crystal  symmetry  case  method  surface energy [J/m²]
orthorhombic NbPtSi  Pnma, no. 62  (010) surface, slab thickness = 3.8 Å  r²SCAN  2.31
BaRh2Sn  P63/mmc  (10-10) surface, 3.9 Å film  r²SCAN  1.23
tetragonal La4HfAs5  I4, no. 79  (100) surface, slab thickness = 9.4 Å  GGA-PBEsol  0.99
orthorhombic Mg2SiO4  Fddd, no. 70  (001) surface, slab thickness = 8.1 Å  MACE-MPA-0 (machine-learned potential)  1.12